Simulation summary

formula	case	functional	remark	quadrupole coupling C_Q of ¹⁷O [MHz]
non-crystalline InGaZnO₄ formed by cooling at 270 kelvin per picosecond	O atom (bonded to 2 In and 1 Ga; to 3 In and 1 Ga without the defect; 2.99 Å from the defect) at an O vacancy holding one H (charge -1; as H on metal; the missing O was bonded to 2 In and 1 Ga; nearest metals In at 1.8 Å, Ga at 2.1 Å, In at 2.4 Å, In at 3.5 Å and Ga at 3.5 Å)	LAK on r2SCAN geometries	such values missed their lab check; a learned potential made the glass; it may ionize in a larger cell; metals trap two of the electrons, and in HSE06 such forms are almost never as stable as charge +1	3.64